Simulation summary

| formula | functional | remark | result |
|---|---|---|---|
| MgIn on β-Ga2O3(001) | r2SCAN with HSE06 band edges | this method failed its lab check | electron injection barrier -0.08 eV; hole injection barrier 4.27 eV |
| film of Co2B(101) [I4/mcm] on In(001) [I4/mmm] | r2SCAN+rVV10 | - | separation work 2.52 J m-2; shortest film–substrate distance 2.41 angstrom; ΔΦ (film relative to the substrate) 0.44 eV |
| P21/m Nb2Se3(10-1) on P21/m TaSe3(001) | r2SCAN+rVV10 | - | separation work 0.63 J m-2; shortest film–substrate distance 2.85 angstrom; ΔΦ (film relative to the substrate) -0.77 eV |
| crystalline Ag on amorphous HfO2 | r2SCAN with HSE06 band edges | a learned potential made the glass; doubtful | hole injection barrier 3.707 eV |
| CuAu(101) on Y2SiO5(001) (X2 oxyorthosilicate structure) | r2SCAN+rVV10 | - | interfacial distance 2.15 angstrom |
| P-3c1 Mg4Nb2O9(0001) on P-3m1 Ag2BaS2(0001) | r2SCAN+rVV10 with HSE06 band edges | - | VBO (film − the substrate) -1.14 eV; CBO (film − the substrate) 2.12 eV |
| double-layer MnPS3 | r2SCAN+rVV10 | this method failed a lab check: work of separation | interfacial work of separation 0.247 J m-2 |
| VSi2 on Si(111), with Ge segregated at the interface | r2SCAN with HSE06 band edges | this method failed its lab check | electron injection barrier 0.53 eV; hole injection barrier 0.59 eV |
| monolayer BiOI on AuIn2(111) | r2SCAN+rVV10 with HSE06 band edges | this method failed a lab check: a barrier's change between two contacts, against spectra | hole injection barrier 2.502 eV |
| film of ZnIn2Te4(100) [I-4] on TiPtSn(100) [F-43m] | r2SCAN+rVV10 | - | separation work 1.18 J m-2; shortest film–substrate distance 2.71 angstrom; interfacial dipole energy 0.67 eV |
| Amm2 BaTiO3(010) on P42/mnm SnO2(100) | r2SCAN+rVV10 | - | separation work 1.50 J m-2; shortest film–substrate distance 2.01 angstrom; interfacial dipole energy -1.80 eV |
| film of BaMoO4(001) [I4_1/a] on Sr3Ti2O7(001) [I4/mmm] | r2SCAN+rVV10 with HSE06 band edges | - | VBO (film − the substrate) -1.96 eV; CBO (film − the substrate) 0.11 eV |
| Ni3Sn4 on CdS(0001) | DFT-r2SCAN | - | energy per unit interface area 0.76 J m-2 |
| IrSi on Si(110), with C segregated at the interface | DFT-r2SCAN | - | energy per unit interface area 1.18 J m-2 |
| CdS/InAs0.25P0.75 heterojunction grown on Hg0.1875Cd0.8125S(110) | HSE06 + spin-orbit coupling | - | VBO (first layer − the second layer) -1.125 eV; calculated band gap of the first layer 2.102 eV; calculated band gap of the second layer 1.120 eV |
| film of AlAs(100) [F-43m] on Pb2ZrTiO6(110) [I4mm] [perovskite (100)] | r2SCAN+rVV10 with HSE06 band edges | - | VBO (film − the substrate) 2.19 eV |